Task: estimate the r2SCAN result for PbZr5Te3Se [P1] (no spin).
Answer: computed band gap 0.00 eV

Q: What does HSE06 give for BaAs2 [Pc]?
A: The computed band gap is 0.89 eV.

Q: What does PBE give for vacancy-ordered double perovskite Rb2MnCl6 [Fm-3m, No. 225]?
A: The computed band gap is 1.46 eV.

Q: What does HSE06 give for glaserite-type tripotassium sodium diselenate?
A: The computed band gap is 5.97 eV.

Q: What does r2SCAN give for CrTe2 (chromium ditelluride) [Pa-3, No. 205]?
A: The computed band gap is 0.00 eV.

Q: What does r2SCAN give for TiTc2O6 [P-31m, No. 162]?
A: The computed band gap is 1.08 eV.

Q: What does r2SCAN give for LaAu2InSi [I4mm, No. 107]?
A: The computed band gap is 0.00 eV.

Q: What does HSE06 give for Mn2O3 (manganese(III) oxide) [R-3, No. 148]?
A: The computed band gap is 2.53 eV.
When Mn2O3 (ζ, perovskite, P-1) is measured, the band gap is 0.45 eV (direct).